First-principles data

crystal, system, functional, remark, forward barrier height from the neighbouring reactant-side minimum to the transition state [eV], intrinsic reverse barrier from the local minimum adjoining the transition state on the product side [eV]
reaction Co(acac)* → Co* + acac* on CoSi2(110), acac: acetylacetonate, non-spin-polarized r²SCAN+rVV10//rev-vdW-DF2, the same calculation in rev-vdW-DF2 missed its lab check; these minima needn't be the lowest, 0.310, 0.054